First-principles data

ωB97M-V/SMD//B3LYP-D4 gives the fifth transition state in the aqueous cleavage of the Si-N bond of Si(NH2)2F-NHSiH3 (a cluster model of silicon nitride) by water (helped by NH4⁺) (3 further explicit waters, etchant at 1 mol/L, associative path; at this point: Si-O forms and H transfer) a Si-N Wiberg bond order (bond to the leaving group) of 0.72, an intrinsic atomic orbital charge on the central Si of 1.84 e, an intrinsic atomic orbital charge on the leaving N of -1.21 e and a Si-O Wiberg bond order (forming bond) of 0.14.

r2SCAN+rVV10 gives wurtzite AlN with Mg on 8.33% of the cation sites and Zr on 8.33% of the cation sites ((0001) film at -1% biaxial strain, one quasi-random Al40Mg4Zr4N48 cell) a mean Bader charge of Al of 2.50 e, a mean Bader charge of Mg of 1.69 e, a mean Bader charge of Zr of 2.28 e and a mean Bader charge of N of -2.41 e.

HSE06 on r2SCAN geometries gives one Zn interstitial in carbon-doped oxide (SiCOH) with a methyl-to-Si ratio of 1/3 (q = +1, E_F = E_g/2 above the VBM, average of the lowest-energy sites of all cells) (remark: not checked against measurements; the glass is a bond-switching model) a solution energy (against a free Zn atom) of 0.97 eV.

rev-vdW-DF2 gives Cp adsorbed on Si-terminated ZrSi2(021) (axes c < a < b) a net Bader charge on the adsorbate of -0.63 e, a work function change on adsorption (one adsorbate per 0.92 nm²) of -0.52 eV and a highest harmonic wavenumber of the adsorbate of 3134 cm-1.

r2SCAN+rVV10 predicts that the reaction O(surface) + 2 HBr(g) → 2 Br(surface) + H2O(g) on bromine-modified In2O3(111) (bixbyite, bare starting surface, 5.1 substitutions/nm², each replacing one O with 2 Br) (cell area 1.78 nm²) (remark: not checked against measurements; a rebuilt layer, which a real surface needn't reach) has a mean reaction energy (from zero up to this coverage) of -2.10 eV and a mean reaction energy (from 3.4 per nm² up to this coverage) of -1.04 eV.

r2SCAN+rVV10 predicts that a 3-atom Ti cluster on bare TiN(111), ending in Ti (lowest total energy among the structures sampled, no cluster-surface reaction) (remark: this method missed its lab check; the slab's magnetism may be an artefact) has a binding energy per atom against isolated adatoms (positive if bound) of 0.11 eV, an energy per atom relative to the bulk metal of 0.35 eV and a binding energy per atom against free atoms (positive if bound) of 4.52 eV.

r2SCAN+rVV10//rev-vdW-DF2 gives the elementary step O2* → 2O* on the Ir(211) surface (remark: not checked against measurements) a reaction energy (each species adsorbed separately) of -2.90 eV.

transition-state theory on ωB97M-V//r2SCAN+rVV10 gives (cyclopentadienyl)tris(dimethylamido)hafnium adsorbed on a full inhibitor layer of butyltrihydroxysilane (bound by Si(nBu)(OH)3 + OH* → SiC4H11O3* + H2O; 4.2 per nm²) on amorphous HfO2 with 6.7 OH per nm² (1.19 nm² cell) (remark: not checked against measurements; one patch of a glass that a learned potential made; the reference layer relaxed to a lower form; with estimated vibrations) a Arrhenius activation energy of molecular desorption (250 °C) of 0.85 eV, a log10 of the rate constant of molecular desorption in s⁻¹ (150 °C) of 8.9, a log10 of the rate constant of molecular desorption in s⁻¹ (250 °C) of 10.9 and a log10 of the rate constant of molecular desorption in s⁻¹ (350 °C) of 12.2.

PBEsol ΔSCF on r2SCAN+rVV10 geometries gives a surface F atom (bonded to Al; level with the surface's top heavy atom; one of 3 alike) of AlN(0001) slab with three F adatoms per four first-layer Al atoms (remark: its lab check passed, but had no case like this; the slab has an unscreened polarization field) a core-level F 1s binding energy (from the vacuum level, calibrated to one measured line) of 690.73 eV.

rev-vdW-DF2 predicts that decomposition of adsorbed Al(C2H5)F to adsorbed AlF and adsorbed C2H5 on Al/Ni-terminated NiAl(110) (remark: this method missed its lab check; the saddle has no imaginary mode on a rigid slab) has an activation barrier from the adsorbed reactant of 0.85 eV.

hybrid DFT (HSE06) gives C on Si's site next to interstitial Co in diamond cubic Si [Fd-3m] (charge 0, spin 1/2, about C2v symmetry, nucleus: Si with 1 C at 1.99 Å, 1 Co at 2.37 Å and 3 Si at 2.44 to 2.46 Å, 2.37 Å from the atom with the most spin, mean of 2 alike) (remark: the isotropic part lacks core polarization) a principal ²⁹Si hyperfine value (smallest in size) of 5.31 MHz, a principal ²⁹Si hyperfine value (middle in size) of -6.14 MHz and a principal ²⁹Si hyperfine value (largest in size) of 10.8 MHz.

RPBE//rev-vdW-DF2 predicts that cleavage of hydrogen from surface-bound CH3CH(CH3)NCHC, with CH3C(CH3)NCHC and H both staying adsorbed, on NiSi2(111) terminated by silicon (remark: not checked against measurements) has a reaction energy (each species adsorbed separately) of 0.88 eV.

binary-encounter-Bethe (BEB) theory on Hartree-Fock orbitals with an ωB97M-V threshold gives gaseous Mo(NtBu)2Cl (name: bis(tert-butylimido)chloromolybdenum) (remark: not checked against measurements; Hartree-Fock's electronic state may differ from DFT's) a total electron-impact ionization cross section at 50 eV of 29.3 Å², a total electron-impact ionization cross section at 70 eV of 31.4 Å², a total electron-impact ionization cross section at 100 eV of 30.8 Å², a total electron-impact ionization cross section at 200 eV of 24.6 Å², a total electron-impact ionization cross section at 500 eV of 14.5 Å² and a total electron-impact ionization cross section at 1000 eV of 8.81 Å².

ωB97X-D3(BJ) gives gaseous SbBr (name: antimony monobromide) a Sb-Br distance of 2.466 Å.

HSE06 on r2SCAN+rVV10 geometries gives Si-doped wurtzite Al0.75Sc0.25N with Si on 12.5% of cation sites and charge-compensating vacancies on 4.17% of cation sites (zero stress, one Al28Sc12Si6N48 SQS supercell, best unconstrained minimum-energy path found for switching 48 f.u.) (remark: not checked against measurements) a switching barrier of 63.0 meV per formula unit.

optB88-vdW//rev-vdW-DF2 predicts that the reaction NiCp(NO)* → Ni(cyclo[CCHCHCHCH])(NO)* + H* on Ni(111) (remark: the same calculation in rev-vdW-DF2 missed its lab check) has an activation barrier from the adsorbed reactant of 0.89 eV and an energy of the transition state relative to the gas-phase reactant of -1.35 eV.

DFT-LDA predicts that Lu-substituted m-phase ZrO2 (P21/c) with a Lu cation fraction of 6.25% and a compensating O-vacancy fraction of 1.56% (-2% biaxial strain relative to the polar phase's (001) plane, lowest-energy orientation for this phase, one Zr30Lu2O63 SQS cell) (remark: not checked against measurements) has a mean static permittivity (at fixed strain) of 18.2, a static permittivity normal to the film (at fixed strain, with its long axis along the film's normal and its twofold axis in the film's plane) of 15.6, a mean optical permittivity of 5.26, a lowest principal static permittivity (at fixed strain) of 15.4, a middle principal static permittivity (at fixed strain) of 18.9 and a highest principal static permittivity (at fixed strain) of 20.2.

LAK on r2SCAN geometries gives an In atom (neighbours O at 2.09, 2.10, 2.15, 2.19 and 2.23 Å; nearest metal Ga at 2.99 Å; 4.68 Å from the defect) at an O vacancy holding one H (charge 0; as H on metal; the missing O was bonded to 1 In, 1 Ga and 1 Zn; nearest metals Zn at 1.7 Å, Ga at 1.9 Å, In at 2.8 Å, Ga at 3.2 Å and Zn at 3.7 Å) in underdense amorphous InGaZnO4 of density 4.75 g/cm³ (remark: a learned potential made the glass; it may ionize in a larger cell; this form is never the stable one in HSE06) a net s spin on the atom (in its PAW sphere) of 0.007 electrons, a net p spin on the atom (in its PAW sphere) of -0.001 electrons and a net d spin on the atom (in its PAW sphere) of 0.000 electrons.

HSE06-D3(BJ) on r2SCAN+rVV10 geometries gives one F atom on free-standing monolayer h-BN with a four-atom hole (one N and its three neighbours) whose 6 rim atoms are replaced by O (at the transition state for passing through) a net spin moment of 1 μB and a calculated gap between the filled and empty levels at Γ (in a periodic sheet of 68 atoms) of 2.15 eV.

ωB97M-V//ωB97X-D3(BJ) predicts that the gas-phase dissociation ZnF(NH2)⁻ → Zn(NH2) + F⁻ (remark: not checked against measurements) has a dissociation energy at 0 K of 2.30 eV.

PBEsol ΔSCF on r2SCAN+rVV10 geometries gives an O atom (bonded to N) of intact adsorbed NO on bare Cu(111) (coverage 1.14 per nm²) (remark: not checked against measurements) a core-level O 1s binding-energy shift (relative to O bonded to 2 H in gaseous H2O, after adding the adsorbate-free surface's work function) of -4.24 eV.

HSE06 on r2SCAN+rVV10 geometries gives Zn+Zr co-substituted rocksalt GaN (cation-site fractions: 12.5% Zn, 12.5% Zr) (fully relaxed, single Ga36Zn6Zr6N48 SQS) (remark: the same calculation in r2SCAN+rVV10 missed its lab check) an energy relative to the wurtzite phase of 649.2 meV per formula unit.

ωB97M-V/SMD//B3LYP-D4 predicts that the second transition state in the aqueous cleavage of the Si-As bond of Si(OH)3-AsH2 (a cluster model of arsenic-doped silicon) by HF2⁻ (3 further explicit waters, etchant at 1 mol/L, associative path; at this point: Si-As breaks) has a Si-As Wiberg bond order (bond to the leaving group) of 0.26, an intrinsic atomic orbital charge on the central Si of 1.90 e and an intrinsic atomic orbital charge on the leaving As of -0.62 e.

RPBE//rev-vdW-DF2 gives CH3CHCH(ads) → CH3CCH(ads) + H(ads) on the Rh(211) surface (remark: not checked against measurements) a reaction energy (each species adsorbed separately) of -0.03 eV.